DFT results

Formula  Space group  System  Method  Result
monoclinic LiLa2VO6  C2  -  r²SCAN  formation energy -3.21 eV per atom
LiFe2CrV2O8  P43212  -  r2SCAN+U  cell volume per atom 10.3 Å³/atom
orthorhombic Cu7Ag  Pmmm  -  r²SCAN  D_calc 9.39 g/cm^3; decomposition energy ΔE_d (compound minus competing phases) 50 meV atom⁻¹; energy of cohesion 3.72 eV per atom; DOS at the Fermi level 0.27 per eV per atom
Ru2SiS4  Fd-3m  -  r²SCAN  bulk modulus B 119 GPa
HgZnTe2  I-42d  temperature: 600, bands: hse06, carriers: holes, doping: 19  AMSET without the carriers' screening of phonons (r2SCAN's bands fitted to HSE06's, with spin-orbit coupling)  S (AMSET, p = 10¹⁹ cm⁻³, T = 600 K) 356 uV/K; p-type PF_max (AMSET, 600 K) 12.3 μW/(cm K²); p-type PF_max (AMSET, best axis, 600 K) 12.4 μW/(cm K²); ratio of the maximum p-type power factor along the best axis to the worst-axis power factor at the same carrier concentration (AMSET, 600 K) 1.0; figure of merit zT at 600 K and optimal hole doping, using an assumed value of κ_l 0.50
perovskite HgTiO3  R-3c  -  r²SCAN  cell volume per atom 11.4 Å³/atom
rhombohedral BaSn2P2  R-3m  nonmagnetic calculation  r²SCAN  bulk modulus B 44 GPa
cubic MgHgSi  F-43m  (2 1 1) facet  r²SCAN  surface formation energy 0.66 J/m^2